r2SCAN+rVV10 run on V5O20P3 (No. 85) (remark: no self-trapped carrier was found) finished: self-trapping energy of the electron polaron = 0.00 eV
HSE run on AlGaRbCsSe4 (No. 5) finished: calculated direct band gap = 3.46 eV, calculated band gap including spin-orbit coupling = 3.43 eV
r²SCAN run on Ga9Tl3O2S13 (No. 174) finished: ρ_calc = 4.68 g/cc, E_compound − E_competing phases = 7 meV/atom, atomisation energy per atom = 3.78 eV per atom
r²SCAN run on lead aluminate (No. 40) finished: ρ_calc = 5.47 g/cc, E_compound − E_competing phases = 17 meV/atom, atomisation energy per atom = 5.75 eV per atom; vs measured: PbAl2O4 (P21): density 5640 kg/m³